Computed values

tetragonal PdPtSi (P4/nmm, no. 129) by HISS+SOC → volume 14.3 Å³ per atom
monoclinic SnZrSSe3 (Cm, no. 8) by DFT (LDA) → calculated band gap 0.45 eV